- α-quartz SiO$_2$, substitutional carbon impurity at the oxygen site complexed with an interstitial hydrogen atom, charge 0, C1 symmetry, local vibrational mode: the 2nd highest of 2, a bend or wag of H across its bond to C, in a phonon gap: PBEsol at r²SCAN's lattice (remark: its lab check passed, but had no case like this) vibrational frequency in the harmonic approximation 888 1/cm
- a single Cu adatom on Ta(110) with Ag in a quarter of its top layer: r²SCAN+rVV10 (remark: the added element's arrangement is assumed) energy change when the adatom swaps with a surface atom -0.538 eV
- amorphous InGaZnO4, Ga atom (with a share of the trapped electrons; neighbours O at 1.82, 1.95 and 1.95 Å; nearest metal Zn at 2.81 Å; 1.39 Å from the defect) at an O vacancy (charge 0; the missing O was bonded to 2 In, 1 Ga and 1 Zn; nearest metals Ga at 1.4 Å, In at 2.0 Å, Zn at 2.5 Å, In at 2.7 Å and Zn at 3.2 Å): LAK ΔSCF on r²SCAN geometries (remark: not checked against measurements; a learned potential made the glass) Ga 2p XPS binding energy shift vs. the mean over Ga atoms in the defect-free film -0.65 eV
- SiO$_2$/Si$_{0.75}$Ge$_{0.25}$(001) strained to Si, O atom (bonded to 2 Si at 1.61 Å with an angle of 157°; 3.5 Å from the defect's centre; 2.2 Å into the amorphous SiO2 from the interface) at a Si dangling bond (backed by three Si) with As in place of the Si (charge 0; 0.6 Å into the Si0.75Ge0.25 from the interface) in a stack: PBEsol ΔSCF on HSE06 geometries (remark: atoms' shifts narrowly missed their lab check; one small model of the interface; the alloy is an ordered stand-in) O 1s binding energy shift with respect to the same atom without the defect -0.04 eV, initial-state contribution to the O 1s core-level shift relative to the same atom without the defect -0.03 eV, ΔE$_B$^final(O 1s), screening term only, vs. the same atom without the defect -0.01 eV
- Ni1 Si1 in Pnma, #62, MnP-type structure, axes b < a < c, in shear on (101) along [010], other stresses relaxed: r²SCAN ε$_⊥$ (normal to the slip plane) at shear strain γ = 1.4% 0.0 %, ε$_⊥$ (normal to the slip plane) at shear strain γ = 3.5% 0.2 %, ε$_⊥$ (normal to the slip plane) at shear strain γ = 7% 0.8 %, ε$_⊥$ (normal to the slip plane) at shear strain γ = 8.8% 1.1 %, ε$_⊥$ (normal to the slip plane) at shear strain γ = 10.5% 1.5 %, ε$_⊥$ (normal to the slip plane) at shear strain γ = 11.4% 1.8 %
- unimolecular decomposition of CH$_2$FCF$_3$(g) to CH$_2$FCF$_2$(g) and F(g), parent molecule: 1,1,1,2-tetrafluoroethane: CCSD(T)//ωB97X-D3(BJ) (remark: not checked against measurements) BDE(0 K) 5.39 eV
- gaseous (CH2SiH3)2, name: 1,4-disilabutane: ωB97X-D3(BJ) ZPE 2.888 eV
- gas-phase dissociative electron attachment e⁻ + SiHMe(OEt) → SiH(OEt)⁻ + CH3: ωB97M-V//ωB97X-D3(BJ) (remark: not checked against measurements) 0 K thermochemical threshold energy 1.86 eV
- Si2N2O in Cmc21, F on O's site next to interstitial H, in its lowest form at each charge: r²SCAN (remark: not checked against measurements) lowest principal value of the elastic dipole tensor for q = -2, E$_F$ = E$_{VBM}$ (positive = expansive) -5.5 eV, intermediate principal value of the elastic dipole tensor (positive = expansive) for charge state -2, Fermi level at the VBM 6.6 eV, highest principal component of the elastic dipole tensor, P$_{max}$ (charge state -2, Fermi level at the valence band maximum, positive for expansion of the host) 11.2 eV
- CH3CN adsorbed on Ir(111): RPBE//rev-vdW-DF2 (remark: the same calculation in rev-vdW-DF2 missed its lab check) chemisorption or physisorption energy (negative if bound) -0.39 eV, E$_{form}$ (ref. CH$_4$(g), NH$_3$(g), H$_2$(g)) 3.10 eV
- amorphous InGaO_x (In/Ga = 1/1), O atom (bonded to 4 In at 2.17 to 2.31 Å), defect-free, quenched sample 4: LAK on r²SCAN geometries (remark: such values missed their lab check; a learned potential made the glass) oxygen-17 quadrupolar coupling C_Q -1.57 MHz
- the gas-phase ligand exchange SnCl2 + Si2H6 → SnHCl + SiH3SiH2Cl: r²SCAN-D4//ωB97X-D3(BJ) (remark: not checked against measurements) heat of reaction ΔH at 298 K 68.8 kJ mol⁻¹
- amorphous Si$_3$N$_4$ with surface densities of 4.3 NH$_2$ and 4.3 NH per nm², reaction N-H* + MoCl5 → N-MoCl4* + HCl at a full inhibitor layer of butylamine (bound by BuNH2 → C4H11N*; 1.7 per nm²), 1.16 nm² cell: rev-vdW-DF2//r²SCAN+rVV10 (remark: not checked against measurements; an unconfirmed saddle; its edge-sharing tetrahedra may be unusually reactive; one patch of a glass that a learned potential made; the slab has a lower form) transition-state energy referenced to the reactants at infinite separation -1.64 eV, surface reaction barrier starting from the adsorbed state 0.34 eV, ΔE‡ shift of the TS level by the inhibitor (inhibited − uninhibited, best site on each) -0.81 eV
- bare AlN(10$\bar{1}$0) surface, etch step *NH2 + *NH → *N + NH3(g) (NH3 forming from NH2 and a neighbouring NH; once the site has reacted with 3 HCl), 0.93 nm² cell: r²SCAN+rVV10 (remark: not checked against measurements; the initial surface may have a lower form) ΔE$_{rxn}$ including desorption of the products 4.49 eV, reaction energy with the adsorbed products as the final state 2.84 eV
- gas-phase reaction MnCp(CO)2(SMe2) → MnCp(CO)2 + Me2S: a collision-limit estimate on ωB97M(2)//PBE0-D3(BJ) (remark: not checked against measurements; far from the other functionals; a ground state's spin is unsure) log10 of the upper limit to the high-pressure-limit rate constant (s⁻¹) at 200 °C -6.2, log10 of the upper limit to the high-pressure-limit rate constant (s⁻¹) at 300 °C -1.6, log10 of the upper limit to the high-pressure-limit rate constant (s⁻¹) at 400 °C 1.6
- a-InGaZnO (In:Ga:Zn = 10:1:1), O atom (bonded to 2 In, 1 Ga and 1 Zn; 3.18 Å from the defect) at interstitial H (charge -1; as H on metal; nearest metals In at 1.8 Å, In at 2.0 Å, Ga at 3.2 Å, In at 3.3 Å and Zn at 3.5 Å): r²SCAN (remark: such values missed their lab check; a learned potential made the glass; usually not the lowest form at this charge) oxygen-17 quadrupolar coupling C_Q 3.10 MHz, quadrupole asymmetry parameter η 0.57
- gas-phase dissociation tBuNHNH2 → (CH3)2CNHNH2 + CH3, parent molecule: tert-butylhydrazine: B2GP-PLYP-D3(BJ)//ωB97X-D3(BJ) (remark: not checked against measurements) BDE(0 K) 3.33 eV
- substitutional chlorine impurity (Cl_O) in amorphous Ga$_2$O$_3$, at an O site originally bonded to Ga at 1.79 Å, Ga at 1.86 Å, Ga at 1.98 Å, Fermi level at the conduction band minimum, against ½Cl2 and ½O2: r²SCAN (remark: a learned potential made the glass; not checked against measurements; one site in one model; the ion has left its site, so it's more like an interstitial near a neutral vacancy; includes a lasting rearrangement of the glass) E$_f$ (q = -1) 3.15 eV
- Si(111) with a single hydrogen atom chemisorbed on each first-layer silicon atom, etch step (*Si)Si(OH)3 + H2O(g) + H2O(g) → *SiH + H2O(g) + Si(OH)4(g) (H2O breaking the last Si-Si back bond, with a second H2O as the proton's relay; once the site has reacted with 2 H2O), 1.15 nm² cell: r²SCAN+rVV10 (remark: not checked against measurements; may include the relief of strain in an etched pit) ΣE(isolated products) − ΣE(isolated reactants) -1.39 eV, E(adsorbed products) − E(separated reactants) -2.26 eV, energy change on desorption of both gaseous product molecules 0.87 eV
- m-phase Hf$_{0.5}$Zr$_{0.5}$O$_2$ (P21/c) containing lutetium at 6.25% and tantalum at 6.25% of all cations, stress-free, one quasi-random Hf14Zr14Lu2Ta2O64 cell: PBEsol (remark: not checked against measurements) E − E_Pca2_1 -53.1 meV per formula unit
- a-WO$_3$ surface (4.1 OH nm⁻²) representing the native oxide of tungsten, reaction O-H* + MoO2Br2 → O-MoO2Br* + HBr, 1.46 nm² cell, gas at 10 Pa: transition-state theory on r²SCAN+rVV10 (remark: this method missed its lab check on sticking probabilities; one patch of a glass that a learned potential made) Arrhenius activation energy of the surface reaction starting from the adsorbed state at 250 °C 0.51 eV, log₁₀ of the Arrhenius prefactor for the surface reaction starting from the adsorbed state, in s⁻¹, at 250 °C 12.1, log10 of the rate constant from the adsorbed state in s⁻¹ at 250 °C 7.2, log10 of the back-reaction rate constant in s⁻¹ at 250 °C 10.2, base-10 logarithm of the reactive sticking coefficient, 250 °C -3.6
- rutile TiO2 in P42/mnm, vacancy of Ti, charge -1, spin 1/2, about C1 symmetry, nucleus: O with 1 O at 1.30 Å and 2 Ti at 2.14 to 2.37 Å, 1.3 Å from the atom with the most spin: HSE06 (remark: this charge is never the stable one; the state is in doubt) atomic p spin population ρ$_p$ (PAW sphere) 0.319 electrons
- atomic H adsorbed on bare TiN(100), coverage 0.86 per nm²: r²SCAN+rVV10 shortest bond length between an H atom of the adsorbate and an Ti atom of the surface 1.76 Å
- o-HfO$_2$ in Pca2$_1$, #29, missing oxygen atom, on the O site with 4 Hf neighbours at a mean 2.18 Å, net spin 1 μB at charge -1 and 0 μB at charge -2: HSE06 (remark: such values missed their lab check) emission linewidth at 0 K for hole capture by the -2 charge state 0.46 eV